crystal & symmetry & system & functional & remark & result \\
\hline
WMo2Te6 & C2/m & - & rVV10 & - & density of states N(E) averaged over approximately E_F ± 0.2 eV 0.597 states/eV per atom \\
V2TiSi2C5 & P3m1 & +1% (0001) biaxial strain & mBEEF & doubtful: the average over energy may be far from the value at the Fermi level itself, and can even change the other way & density of states N(E) averaged over approximately E_F ± 0.2 eV 0.391 states/eV per atom \\
VSn2 & P6222 & - & BEEF-vdW & - & density of states N(E) averaged over approximately E_F ± 0.2 eV 0.650 states/eV per atom; spin polarization P close to the Fermi level 14.41 %; highest spin moment of any atom 0.915 μ_B; E − E(P6422) 0.00 meV/atom \\
MoPt4 & I4/mmm & - & GGA-PBEsol & - & density of states N(E) averaged over approximately E_F ± 0.2 eV 1.019 states/eV per atom \\
PrNiSi & I4_1md & - & GGA-PBEsol & - & density of states N(E) averaged over approximately E_F ± 0.2 eV 2.965 states/eV per atom; spin polarization P close to the Fermi level 76.55 %; highest spin moment of any atom 1.840 μ_B \\
Ag5Al2 & I4/mmm & at 2.5 GPa & rSCAN & - & density of states N(E) averaged over approximately E_F ± 0.2 eV 0.219 states/eV per atom \\
IrTi7 & I4/mmm & - & EV93 & - & density of states N(E) averaged over approximately E_F ± 0.2 eV 1.663 states/eV per atom \\
Al5Pt4Mn & P4/mmm & - & LDA & - & density of states N(E) averaged over approximately E_F ± 0.2 eV 0.522 states/eV per atom; spin polarization P close to the Fermi level -16.42 %; highest spin moment of any atom 1.875 μ_B \\
Zr2MoSb & P4/mmm & - & BLYP & - & density of states N(E) averaged over approximately E_F ± 0.2 eV 0.666 states/eV per atom; average band velocity magnitude at E_F 4.247 10⁵ m/s \\
HfVS3Te & P3m1 & +3% (0001) biaxial strain & LDA & - & density of states N(E) averaged over approximately E_F ± 0.2 eV 0.510 states/eV per atom; spin polarization P close to the Fermi level 81.41 %; highest spin moment of any atom 1.204 μ_B \\
TiCu2Ga5 & I4/mmm & +1% (001) biaxial strain & MS-PBEl & - & density of states N(E) averaged over approximately E_F ± 0.2 eV 0.293 states/eV per atom \\
Nb5Pb & Cmmm & +1% biaxial strain in the (010) plane, other dimensions held & GGA-PBEsol & - & density of states N(E) averaged over approximately E_F ± 0.2 eV 0.853 states/eV per atom; total energy per atom referenced to zero strain 4.243 meV/atom; average in-plane stress (tensile positive) 3.565 GPa \\